Calculated properties

CCSD(T)//ωB97X-D3(BJ) run on vapor-phase oxidative addition (OA) step RhCl3 + HF → RhHCl3F (remark: the same calculation in ωB97M-V missed its lab check on transition metals' reaction enthalpies; a ground state's spin is unsure; a species has a lower, rearranged form) finished: reaction enthalpy at 298 K = 144.8 kJ/mol
r²SCAN-D4//ωB97X-D3(BJ) run on the gas-phase insertion AlH(CH3)2 + GeH2 → AlH(GeH2CH3)(CH3) finished: reaction enthalpy at 298 K = -178.3 kJ/mol
ωB97M-V//ωB97X-D3(BJ) run on the gas-phase protolysis Ni(CH2CHCH2)2 + CH3C(O)OH → Ni(CH2CHCH2)(CH3C(O)O) + CH3CHCH2 (remark: this method missed its lab check on transition metals' reaction enthalpies) finished: reaction enthalpy at 298 K = -47.0 kJ/mol, Gibbs energy of reaction at 100 °C and 1 bar = -52.6 kJ/mol, Gibbs energy of reaction at 200 °C and 1 bar = -53.7 kJ/mol, Gibbs energy of reaction at 300 °C and 1 bar = -54.7 kJ/mol, Gibbs energy of reaction at 400 °C and 1 bar = -55.5 kJ/mol
ωB97M-V//ωB97X-D3(BJ) run on the gas-phase abstraction SiH(N(CH3)2)3 + CH3 → Si(N(CH3)2)3 + CH4 finished: reaction enthalpy at 298 K = -37.8 kJ/mol, Gibbs energy of reaction at 100 °C and 1 bar = -41.6 kJ/mol, Gibbs energy of reaction at 200 °C and 1 bar = -42.1 kJ/mol, Gibbs energy of reaction at 300 °C and 1 bar = -42.3 kJ/mol, Gibbs energy of reaction at 400 °C and 1 bar = -42.2 kJ/mol
ωB97M-V//ωB97X-D3(BJ) run on exchange reaction BH2Br(g) + AlH3(g) → BH3(g) + AlH2Br(g) (remark: not checked against measurements) finished: reaction enthalpy at 298 K = -73.3 kJ/mol, Gibbs energy of reaction at 100 °C and 1 bar = -73.2 kJ/mol, Gibbs energy of reaction at 200 °C and 1 bar = -73.2 kJ/mol, Gibbs energy of reaction at 300 °C and 1 bar = -73.3 kJ/mol, Gibbs energy of reaction at 400 °C and 1 bar = -73.3 kJ/mol
r²SCAN-D4//ωB97X-D3(BJ) run on gas-phase silylation MoHCp(CO)3 + Si2H6 → Mo(SiH3)Cp(CO)3 + SiH4 (remark: not checked against measurements) finished: reaction enthalpy at 298 K = -39.0 kJ/mol
r²SCAN-D4//ωB97X-D3(BJ) run on the gas-phase abstraction Al(CH3CH(CH3)O)(CH3)2 + H → Al(CH3C(CH3)O)(CH3)2 + H2 finished: reaction enthalpy at 298 K = -65.9 kJ/mol
r²SCAN-D4//ωB97X-D3(BJ) run on exchange reaction BH(CH3)2(g) + SiH4(g) → BH2CH3(g) + SiH3CH3(g) (remark: not checked against measurements) finished: reaction enthalpy at 298 K = 16.6 kJ/mol
PBE0-D3(BJ)//ωB97X-D3(BJ) run on protolytic elimination of CH4 from SiH3CH3 + H2 to form SiH4 in the gas phase finished: reaction enthalpy at 298 K = -16.8 kJ/mol
r²SCAN-D4//ωB97X-D3(BJ) run on the gas-phase protolysis Mo(NH2)2Cl2 + NH3 → Mo(NH2)3Cl + HCl (remark: the same calculation in ωB97M-V missed its lab check on transition metals' reaction enthalpies) finished: reaction enthalpy at 298 K = 76.6 kJ/mol
PBE0-D3(BJ)//ωB97X-D3(BJ) run on gas-phase reaction HfCl4 + SiH3OSiOSiH3 → Hf(SiCl(OSiH3)2)Cl3, second reactant: a molecular model of a twofold Si, which is a silylene; surface modeled: silica (remark: not checked against measurements; the new group bends back onto the metal, which a surface may not allow) finished: reaction enthalpy at 298 K = -60.5 kJ/mol
PBE0-D3(BJ)//ωB97X-D3(BJ) run on abstraction reaction Ti(CH3)Cl3 + CH3 → Ti(CH3)Cl2 + CH3Cl in the gas phase (remark: the same calculation in ωB97M-V missed its lab check on transition metals' reaction enthalpies) finished: reaction enthalpy at 298 K = 51.5 kJ/mol
ωB97M-V//ωB97X-D3(BJ) run on exchange reaction RuOF4(g) + AlI3(g) → RuOF3I(g) + AlFI2(g) (remark: not checked against measurements) finished: reaction enthalpy at 298 K = -108.8 kJ/mol, Gibbs energy of reaction at 100 °C and 1 bar = -118.1 kJ/mol, Gibbs energy of reaction at 200 °C and 1 bar = -121.0 kJ/mol, Gibbs energy of reaction at 300 °C and 1 bar = -123.9 kJ/mol, Gibbs energy of reaction at 400 °C and 1 bar = -126.9 kJ/mol
CCSD(T)//ωB97X-D3(BJ) run on protolytic elimination of H2 from AlH(CH3)2 + PH3 to form Al(CH3)2(PH2) in the gas phase finished: reaction enthalpy at 298 K = -37.4 kJ/mol
CCSD(T)//ωB97X-D3(BJ) run on protolytic elimination of CH4 from Al(CH3O)2(CH3) + CH3OH to form Al(CH3O)3 in the gas phase finished: reaction enthalpy at 298 K = -129.5 kJ/mol
CCSD(T)//ωB97X-D3(BJ) run on the gas-phase oxygen transfer Ir(CH2CHCH2)(CO)3 + N2O → IrO(CH2CHCH2)(CO)3 + N2 (remark: the same calculation in ωB97M-V missed its lab check on transition metals' reaction enthalpies; a species has a lower, rearranged form) finished: reaction enthalpy at 298 K = -30.2 kJ/mol
CCSD(T)//ωB97X-D3(BJ) run on protolytic elimination of CH4 from B(CH3)(NH2)2 + NH3 to form B(NH2)3 in the gas phase finished: reaction enthalpy at 298 K = -70.5 kJ/mol
PW6B95-D3(BJ)//ωB97X-D3(BJ) run on gas-phase protolysis Pt(CH3)3Cp + CH3OH → Pt(CH3O)(CH3)3 + CpH (remark: the same calculation in ωB97M-V missed its lab check on transition metals' reaction enthalpies) finished: reaction enthalpy at 298 K = 145.1 kJ/mol
PBE0-D3(BJ)//ωB97X-D3(BJ) run on the gas-phase protolysis CoCl2 + H2O2 → Co(OOH)Cl + HCl (remark: the same calculation in ωB97M-V missed its lab check on transition metals' reaction enthalpies) finished: reaction enthalpy at 298 K = 52.0 kJ/mol
CCSD(T)//ωB97X-D3(BJ) run on the gas-phase protolysis SiH2I2 + HN(CH3)2 → SiHI2N(CH3)2 + H2 finished: reaction enthalpy at 298 K = -66.7 kJ/mol
r²SCAN-D4//ωB97X-D3(BJ) run on gas-phase abstraction Cu(hfac)(vtms) + OH → Cu(Si(CH2)(CH3)2(CHCH2))(hfac) + H2O, hfac: hexafluoroacetylacetonate, vtms: vinyltrimethylsilane, SiC5H12 (remark: the same calculation in ωB97M-V missed its lab check on transition metals' reaction enthalpies) finished: reaction enthalpy at 298 K = -65.7 kJ/mol
CCSD(T)//ωB97X-D3(BJ) run on gas-phase abstraction from Ta(CH3)3Cl2 by atomic chlorine to form Ta(CH2)(CH3)2Cl2 and HCl (remark: the same calculation in ωB97M-V missed its lab check on transition metals' reaction enthalpies) finished: reaction enthalpy at 298 K = -20.0 kJ/mol
ωB97M-V//ωB97X-D3(BJ) run on the gas-phase protolysis TaCl4F + HF → TaCl3F2 + HCl (remark: this method missed its lab check on transition metals' reaction enthalpies) finished: reaction enthalpy at 298 K = -41.2 kJ/mol, Gibbs energy of reaction at 100 °C and 1 bar = -40.6 kJ/mol, Gibbs energy of reaction at 200 °C and 1 bar = -40.5 kJ/mol, Gibbs energy of reaction at 300 °C and 1 bar = -40.4 kJ/mol, Gibbs energy of reaction at 400 °C and 1 bar = -40.2 kJ/mol
PW6B95-D3(BJ)//ωB97X-D3(BJ) run on the gas-phase oxidative addition Rh(CH2CHCH2)(CO)2 + HBr → RhH(CH2CHCH2)Br(CO)2 (remark: the same calculation in ωB97M-V missed its lab check on transition metals' reaction enthalpies; the path may end in a higher isomer of the product) finished: reaction enthalpy at 298 K = -38.3 kJ/mol
CCSD(T)//ωB97X-D3(BJ) run on protolytic elimination of HCl from BCl2OCH3 + CH3OH to form BCl(OCH3)2 in the gas phase finished: reaction enthalpy at 298 K = -56.6 kJ/mol
CCSD(T)//ωB97X-D3(BJ) run on protolytic elimination of HI from Ti(OH)2I2 + H2O to form Ti(OH)3I in the gas phase (remark: the same calculation in ωB97M-V missed its lab check on transition metals' reaction enthalpies) finished: reaction enthalpy at 298 K = 14.0 kJ/mol
CCSD(T)//ωB97X-D3(BJ) run on protolytic elimination of HF from TiF4 + PH3 to form Ti(PH2)F3 in the gas phase (remark: the same calculation in ωB97M-V missed its lab check on transition metals' reaction enthalpies) finished: reaction enthalpy at 298 K = 142.0 kJ/mol
ωB97M-V//ωB97X-D3(BJ) run on gas-phase ligand exchange PtH2(CH3)Cp + AlH3 → PtH3Cp + AlH2(CH3) (remark: not checked against measurements) finished: reaction enthalpy at 298 K = -73.5 kJ/mol, Gibbs energy of reaction at 100 °C and 1 bar = -88.8 kJ/mol, Gibbs energy of reaction at 200 °C and 1 bar = -92.6 kJ/mol, Gibbs energy of reaction at 300 °C and 1 bar = -96.4 kJ/mol, Gibbs energy of reaction at 400 °C and 1 bar = -100.2 kJ/mol
PW6B95-D3(BJ)//ωB97X-D3(BJ) run on vapor-phase oxidative addition (OA) step Co(CO)2(NO) + HBr → CoHBr(CO)2(NO) (remark: the same calculation in ωB97M-V missed its lab check on transition metals' reaction enthalpies; spin-contaminated; the path may end in a higher isomer of the product) finished: reaction enthalpy at 298 K = -36.5 kJ/mol
ωB97M-V//ωB97X-D3(BJ) run on the gas-phase abstraction Sn(CH3)4 + OH → Sn(CH2)(CH3)3 + H2O finished: reaction enthalpy at 298 K = -59.9 kJ/mol, Gibbs energy of reaction at 100 °C and 1 bar = -74.5 kJ/mol, Gibbs energy of reaction at 200 °C and 1 bar = -78.4 kJ/mol, Gibbs energy of reaction at 300 °C and 1 bar = -82.3 kJ/mol, Gibbs energy of reaction at 400 °C and 1 bar = -86.1 kJ/mol
PW6B95-D3(BJ)//ωB97X-D3(BJ) run on exchange reaction WO(CH3)Cl3(g) + Al(CH3)3(g) → WO(CH3)2Cl2(g) + Al(CH3)2Cl(g) (remark: not checked against measurements) finished: reaction enthalpy at 298 K = -56.4 kJ/mol
ωB97M-V//ωB97X-D3(BJ) run on the gas-phase ligand exchange NbH3Cl2 + BH3 → NbH4Cl + BH2Cl (remark: not checked against measurements) finished: reaction enthalpy at 298 K = 108.4 kJ/mol, Gibbs energy of reaction at 100 °C and 1 bar = 99.8 kJ/mol, Gibbs energy of reaction at 200 °C and 1 bar = 97.4 kJ/mol, Gibbs energy of reaction at 300 °C and 1 bar = 94.9 kJ/mol, Gibbs energy of reaction at 400 °C and 1 bar = 92.4 kJ/mol